First-principles data

ScNi/4H-SiC(000-1) stack by r2SCAN with HSE06 band edges (remark: this method failed its lab check) => electron barrier 1.12 eV, hole barrier 2.02 eV
RuAs2(001) covered by Mg2NF(101) by r2SCAN+rVV10 => work of separation 1.20 J/m², shortest distance across 2.05 Å, interface dipole -2.24 eV
RbSmO2(10-14) covered by TbZn(110) by r2SCAN+rVV10 => shortest distance across 2.21 Å, interface dipole 3.42 eV
CoSi2/InAlP2(001) stack by r2SCAN with HSE06 band edges (remark: this method failed a lab check: a barrier's change between two contacts on one III–V crystal; this method failed a lab check: a barrier's change between two nitrides or other such compounds on Si or Ge) => electron barrier 1.19 eV, hole barrier 1.05 eV
Ca2SnO4(010) covered by InGaP2(112) [zincblende (110)] by r2SCAN+rVV10 => work of separation 1.64 J/m², shortest distance across 1.89 Å, interface dipole -0.08 eV
TiSi(101)/Si(001) interface with interstitial O, 2D concentration of 1.69×10¹⁴ atoms per cm² by HSE06 (remark: another sort of site lies lower; an idealized interface; the same calculation in r2SCAN failed its lab check) => segregation energy (from the interior of Si) -0.28 eV, segregation energy (from the interior of TiSi) -1.22 eV, partition energy (inside TiSi less inside Si) 0.94 eV, shift of the electron barrier (doped less clean) -0.08 eV
a-Nb0.7Ti0.3O1.43N0.61 gate dielectric on Si by dielectric-dependent PBE0 (remark: a learned potential made the glass; this method failed its lab check) => calculated insulator gap 3.186 eV
AuPb2/6H-SiC(0001) stack by r2SCAN => interface energy 1.61 J/m²
tetragonal ZrO2(001) contacted by PrMg(100) by r2SCAN+rVV10 with HSE06 band edges (remark: this method failed a lab check: a barrier's change between two metals on one substrate; 4f levels left out) => electron barrier 0.65 eV, hole barrier 5.04 eV
AlGaAs2(112) [zincblende (110)]/ZnSnAs2(110) junction, fit 3 by HSE06 (remark: not checked against measurements) => valence offset (film less substrate) -0.42 eV, conduction offset (film less substrate) 0.68 eV
cubic CdS(110)/BaZrO3(110) junction by r2SCAN+rVV10 with HSE06 band edges => valence offset (film less substrate) 1.28 eV, conduction offset (film less substrate) -1.29 eV
Ca4Bi2O(001) contacted by Mo3Si(100) by r2SCAN+rVV10 with HSE06 band edges (remark: this method failed a lab check: a barrier's change between two metals on one substrate) => electron barrier 1.38 eV, hole barrier -0.45 eV